Calculated properties

gas-phase dissociation Rh(acac)(C2H4)2 → Rh(C2H4)2 + acac, acac: acetylacetonato
functional: r²SCAN-D4//ωB97X-D3(BJ)
remark: not checked against measurements
bond cleavage energy at 0 K: 3.90 eV

dissociation of gaseous HfCl₃(OSiH₃) into HfCl₃ and SiH₃O
functional: ωB97M-V//ωB97X-D3(BJ)
remark: not checked against measurements
bond cleavage energy at 0 K: 6.08 eV

gas-phase dissociation Sn(CH2tBu)Cl3 → Sn(CH2tBu)Cl2 + Cl
functional: r²SCAN-D4//ωB97X-D3(BJ)
remark: not checked against measurements
bond cleavage energy at 0 K: 3.66 eV

gas-phase bond fission of AlOF₂ yielding AlOF + F
functional: ωB97M-V//ωB97X-D3(BJ)
remark: not checked against measurements
bond cleavage energy at 0 K: 4.97 eV

gas-phase dissociation HfCl3(StBu) → HfCl3 + StBu
functional: r²SCAN-D4//ωB97X-D3(BJ)
remark: not checked against measurements
bond cleavage energy at 0 K: 3.90 eV

the gas-phase dissociation Ir(hfac)(CO) → Ir(CO) + hfac, hfac: hexafluoroacetylacetonato
functional: PBE0-D3(BJ)//ωB97X-D3(BJ)
remark: not checked against measurements
bond cleavage energy at 0 K: 3.75 eV

the gas-phase dissociation Zr(GeH3)Cl3 → Zr(GeH3)Cl2 + Cl
functional: r²SCAN-D4//ωB97X-D3(BJ)
remark: not checked against measurements
bond cleavage energy at 0 K: 5.15 eV

gas-phase dissociation Zn(iPr)2 → Zn(iPr) + iPr
functional: B2GP-PLYP-D3(BJ)//ωB97X-D3(BJ)
remark: not checked against measurements
bond cleavage energy at 0 K: 2.47 eV